DFT results

compound, symmetry, theory, net magnetization [Bohr magnetons per atom]
zinc tin nitride, Pmc21, r2SCAN+rVV10, 0.0
CoSb2Te5, P-3m1, r2SCAN+rVV10, 0.0